Compound	Space group	Case	Functional	Result
MoSSe	-	sheet, -2% biaxial strain in its plane	rSCAN	total energy per atom referenced to zero strain 12.77 meV per atom; average in-plane stress (tensile positive) -3.435 N/m
ordered Ge$_{0.5}$Si$_{2.5}$N$_4$	Pm, no. 6	ε_[100] = -2%, uniaxial	GFN1-xTB (tight binding)	V/N 11.5 Å^3/atom
ordered Sc$_{0.5}$In$_{0.5}$N	R$\bar{3}$m, no. 166	+3% (10$\bar{1}$0) biaxial strain	DFT-PBEsol	average in-plane stress (tensile positive) 10.20 GPa
In$_2$O$_8$PV	Amm2, no. 38	+1.2% (001) biaxial strain	rev-vdW-DF2	V/N 13.3 Å^3/atom